{"compound": "amorphous Ge50Si11S39", "method": "r2SCAN+rVV10", "remark": "a learned potential made the glass", "harmonic heat capacity (100 K) [J/(g K)]": 0.256, "harmonic heat capacity (150 K) [J/(g K)]": 0.334, "harmonic heat capacity (200 K) [J/(g K)]": 0.381, "harmonic heat capacity (250 K) [J/(g K)]": 0.410, "harmonic heat capacity (300 K) [J/(g K)]": 0.428, "harmonic heat capacity (400 K) [J/(g K)]": 0.449}
{"compound": "amorphous La–Ti (50 at.% La and 50 at.% Ti)", "method": "r²SCAN", "remark": "a learned potential made the glass; the alloy has partly unmixed", "harmonic heat capacity (500 K) [J/(g K)]": 0.264, "harmonic heat capacity (600 K) [J/(g K)]": 0.265}
{"compound": "amorphous Si72Y28 oxynitride with 52% N", "method": "r2SCAN+rVV10", "remark": "a learned potential made the glass", "harmonic heat capacity (500 K) [J/(g K)]": 0.743, "harmonic heat capacity (600 K) [J/(g K)]": 0.788}
{"compound": "amorphous Hf0.7Sr0.19Zr0.11O1.81", "method": "r2SCAN+rVV10", "remark": "a learned potential made the glass", "harmonic heat capacity (100 K) [J/(g K)]": 0.135, "harmonic heat capacity (150 K) [J/(g K)]": 0.196, "harmonic heat capacity (200 K) [J/(g K)]": 0.242, "harmonic heat capacity (250 K) [J/(g K)]": 0.277, "harmonic heat capacity (300 K) [J/(g K)]": 0.301, "harmonic heat capacity (400 K) [J/(g K)]": 0.333}
{"compound": "amorphous Al0.4Ta0.37Zr0.18Si0.05O1.98", "method": "r2SCAN+rVV10", "remark": "a learned potential made the glass", "harmonic heat capacity (500 K) [J/(g K)]": 0.502, "harmonic heat capacity (600 K) [J/(g K)]": 0.524}
{"compound": "amorphous Si65N35 at 2.564 g/cm³", "method": "r2SCAN+rVV10", "remark": "a learned potential made the glass", "harmonic heat capacity (100 K) [J/(g K)]": 0.224, "harmonic heat capacity (150 K) [J/(g K)]": 0.387, "harmonic heat capacity (200 K) [J/(g K)]": 0.523, "harmonic heat capacity (250 K) [J/(g K)]": 0.631, "harmonic heat capacity (300 K) [J/(g K)]": 0.715, "harmonic heat capacity (400 K) [J/(g K)]": 0.832}
{"compound": "amorphous Hf0.7Ba0.18Ti0.12O1.82", "method": "r2SCAN+rVV10", "remark": "a learned potential made the glass", "harmonic heat capacity (100 K) [J/(g K)]": 0.132, "harmonic heat capacity (150 K) [J/(g K)]": 0.190, "harmonic heat capacity (200 K) [J/(g K)]": 0.235, "harmonic heat capacity (250 K) [J/(g K)]": 0.269, "harmonic heat capacity (300 K) [J/(g K)]": 0.293, "harmonic heat capacity (400 K) [J/(g K)]": 0.325}
{"compound": "amorphous hafnium lanthanum silicon oxynitride (La/(Hf+La+Si) = 0.39, Si/(Hf+La+Si) = 0.11, N/(N+O) = 0.26)", "method": "r2SCAN+rVV10", "remark": "a learned potential made the glass", "harmonic heat capacity (100 K) [J/(g K)]": 0.136, "harmonic heat capacity (150 K) [J/(g K)]": 0.194, "harmonic heat capacity (200 K) [J/(g K)]": 0.237, "harmonic heat capacity (250 K) [J/(g K)]": 0.268, "harmonic heat capacity (300 K) [J/(g K)]": 0.292, "harmonic heat capacity (400 K) [J/(g K)]": 0.322}
{"compound": "amorphous Zr0.63Ta0.37", "method": "r²SCAN", "remark": "a learned potential made the glass; some cells are partly ordered", "harmonic heat capacity (100 K) [J/(g K)]": 0.153, "harmonic heat capacity (150 K) [J/(g K)]": 0.176, "harmonic heat capacity (200 K) [J/(g K)]": 0.186, "harmonic heat capacity (250 K) [J/(g K)]": 0.191, "harmonic heat capacity (300 K) [J/(g K)]": 0.194, "harmonic heat capacity (400 K) [J/(g K)]": 0.197}
{"compound": "amorphous Cu64Y23Ti13", "method": "r²SCAN", "remark": "a learned potential made the glass", "harmonic heat capacity (500 K) [J/(g K)]": 0.364, "harmonic heat capacity (600 K) [J/(g K)]": 0.366}
{"compound": "amorphous Ti0.67Nb0.27Ta0.06O2.17", "method": "r2SCAN+rVV10", "remark": "a learned potential made the glass", "harmonic heat capacity (500 K) [J/(g K)]": 0.676, "harmonic heat capacity (600 K) [J/(g K)]": 0.701}
{"compound": "amorphous Si77Ti23 oxide", "method": "r2SCAN+rVV10", "remark": "a learned potential made the glass", "harmonic heat capacity (500 K) [J/(g K)]": 0.924, "harmonic heat capacity (600 K) [J/(g K)]": 0.981}